* low-density non-crystalline InGaZnO4 (mass density 5.53 g/cm³), In atom (neighbours O at 2.10, 2.13, 2.13, 2.14 and 2.18 Å; nearest metal Zn at 2.96 Å; 5.89 Å from the defect) at an O vacancy holding one H (charge 0; as H on metal; the missing O was bonded to 2 In and 1 Ga; nearest metals Ga at 1.7 Å, In at 2.6 Å, Ga at 2.9 Å, Zn at 3.2 Å and Ga at 3.5 Å): LAK on r2SCAN geometries (remark: a learned potential made the glass; it may ionize in a larger cell; this form is never the stable one in HSE06) local s spin magnetization inside the PAW sphere 0.007 electrons, p-projected spin density integrated over the atomic PAW sphere 0.000 electrons, d spin density integrated over the atom's PAW sphere 0.000 electrons
* shorted KNbO3 FeCAP (P4mm phase, (001) orientation) with SrO-terminated SrRuO3(001) on both sides, 17 cation planes thick, ending in NbO2, cubic perovskite SrRuO3 strained to fit the film, abrupt single-domain model, planes counted from the interface that the polarization points away from: r2SCAN+rVV10 (remark: not checked against measurements) N(E_F) in cation plane 13 0.36 per eV per cation, N(E_F) in cation plane 14 0.0062 per eV per cation, N(E_F) in cation plane 15 0.45 per eV per cation, N(E_F) in cation plane 16 0.0075 per eV per cation, N(E_F) in cation plane 17 0.51 per eV per cation